Task: estimate the r2SCAN+SOC result for Al-site Ge (site 1 of 3) in RuCu4Al10 (space group I4/mmm, no. 139) (sublattice concentration 1/20).
Answer: electronic DOS in a window of about ±0.4 eV centered on the Fermi energy 0.344 states/eV per atom